Zn incorporated on the C sublattice (Zn(C)) in 4H-SiC (polytype 4H, C h-site, defect charge +1, spin 2S = 3) was studied in r2SCAN, where its Zn off-site displacement Δr equals 0.01 Å.
Within transition-state theory on rev-vdW-DF2//r2SCAN+rVV10, the reaction O-AlEt2* + H2O → O-AlEt(OH)* + C2H6 (co-reactant's ligand exchange; following O-H* + AlEt3 → O-AlEt2* + C2H6; the grafted Al is bonded to one O and one OH of the surface) on hydroxylated α-Al2O3 substrate, (0001) face, bridging OH site density 15.3 nm⁻² (surface supercell of 1.37 nm²) (remark: r2SCAN+rVV10 missed its lab check on barriers) is found to have a common logarithm of the barrier-crossing frequency per free site, in s⁻¹, from the gas at 1 Torr and 100 °C of 1.6, a common logarithm of the barrier-crossing frequency per free site, in s⁻¹, from the gas at 1 Torr and 200 °C of 1.7, a common logarithm of the barrier-crossing frequency per free site, in s⁻¹, from the gas at 1 Torr and 300 °C of 1.8, a common logarithm of the barrier-crossing frequency per free site, in s⁻¹, from the gas at 1 Torr and 400 °C of 1.8, a log k (base 10, s⁻¹) referenced to the adsorbed state, T = 100 °C of 3.9 and a log k (base 10, s⁻¹) referenced to the adsorbed state, T = 200 °C of 5.7.
Within rev-vdW-DF2, Mo–Br bond scission in MoBr* to give Mo* and Br* on Si-terminated tetragonal MoSi2(112) in the presence of 12.1 preadsorbed O per nm² (A = 1.24 nm²) (remark: this method missed its lab check on clean surfaces' barriers; the surface itself rearranges; the layer rearranges into a higher form than its reference, and a lower one may exist; the layer has a lower arrangement that the search missed; may include a further rebuilding of the surface) is found to have an activation energy from the adsorbed reactant of 0.22 eV.
A pair made of a H interstitial and B incorporated on the Al sublattice (H(i)–B(Al)) in AlN (charge +1, atom: B with 3 N at 1.52 to 1.53 Å, part of the defect) was studied in PBEsol ΔSCF on r2SCAN geometries (remark: such values missed their lab check, which had only other elements), where its B 1s core-level shift with respect to B_Al in the 0 charge state equals 0.56 eV.
Within r2SCAN, Y incorporated on the Si sublattice (Y(Si)) in beta-Si3N4 in P6_3/m (total magnetic moment 1 μB for q = 0 and 0 μB for q = -1) (remark: this method missed its lab check) is found to have an acceptor ionization energy (0/-) of 0.20 eV and an E_c − ε(0/-) of 4.79 eV.
the dissociation of gaseous Pt(CO)2(PH3) into Pt(CO)2 and PH3 was studied in ωB97M-V//ωB97X-D3(BJ) (remark: not checked against measurements), where its bond strength (BDE, 0 K) equals 0.89 eV.
An O atom (bonded to 1 In and 2 Zn at 1.91 to 2.13 Å) in amorphous In-Ga-Zn-O (In:Ga:Zn = 4:2:3) (pristine structure from quench run 4) was studied in r2SCAN (remark: such values missed their lab check; a learned potential made the glass), where its ¹⁷O quadrupole coupling constant (C_Q) equals 4.09 MHz and its η_Q equals 0.86.
Within HSE06 (partly with r2SCAN force constants) + T-matrix and Boltzmann transport, Sn incorporated on the In sublattice (Sn(In)) in InAs (+1 charge state, 1 × 10²⁰ defects per cm³, excluding phonon scattering by free carriers) (remark: the same calculation in r2SCAN missed its lab check on dopants that give free carriers) is found to have a lattice thermal conductivity at 300 K with defect scattering from the mass difference only of 27.2 W m-1 K-1.
The reaction O-H* + Hf(MeCp)2Me2 → O-Hf(MeCp)2Me* + CH4 (Hf(MeCp)2Me2 = dimethylbis(methylcyclopentadienyl)hafnium) at a full inhibitor layer of butanethiol (bound by BuSH + OH* → C4H9S* + H2O; 3.3 per nm²), less one molecule per cell, on amorphous HfO2 film surface with an areal OH density of 6.7/nm² (1.19 nm² supercell, gas pressure 10 Pa) was studied in transition-state theory on ωB97M-V//r2SCAN+rVV10 (remark: not checked against measurements; one patch of a glass that a learned potential made; with estimated vibrations), where its Arrhenius activation energy of the reaction from the adsorbed state at 250 °C equals 0.40 eV, its log k (base 10, k in s⁻¹) for the surface reaction from the adsorbed state at 250 °C equals 7.9, its log10 of the reverse rate constant in s⁻¹ at 250 °C equals -11.8, its 250 °C desorption rate constant of the gaseous product, as log10(k/s⁻¹) equals 12.7 and its log10 of the probability of reaction per gas-surface collision at 250 °C equals -1.8.
Within r2SCAN+rVV10, SiCl4 on pristine rutile-type GeO2(110) (intact molecule, surface coverage 0.93 nm^-2) (remark: at best metastable, as a reacted form is lower in r2SCAN+rVV10) is found to have a total Bader charge summed over the adsorbate atoms, net of nuclear charge of 0.08 e and an adsorbate-induced shift of the vacuum level of -0.68 eV.
Within rev-vdW-DF2//r2SCAN+rVV10, the etch reaction ZnF2(s) + CH3OH(g) → ZnF(OCH3)(g) + HF(g) of periodic bulk crystal of ZnF2 in P42/mnm (remark: only r2SCAN+rVV10 has a lab check's verdict) is found to have a ΔE_rxn per atom removed (overall reaction) of 2.50 eV.
The etch step (*Si)3SiH + F(g) → (*Si)3Si• + HF(g) (F• taking H) on (111)-oriented silicon in which every top surface atom carries one H atom (in-plane cell area of 1.15 nm²) was studied in rev-vdW-DF2//r2SCAN+rVV10 (remark: r2SCAN+rVV10 missed its lab check on barriers; a lower path may exist; no saddle was found; semilocal DFT tends to lower or remove radicals' barriers), where its overall activation energy (maximum energy rise from any state to any later state, desorption included) equals 0.18 eV.